Task: estimate the DFT (LDA) result for Ni2OSI2 in Pmm2, #25.
Answer: calculated band gap 0.00 eV